At the MACE-MPA-0 (machine-learned potential) level, Co3PdFe (Cmcm) shows a Debye temperature from elastic constants of 359.4 K.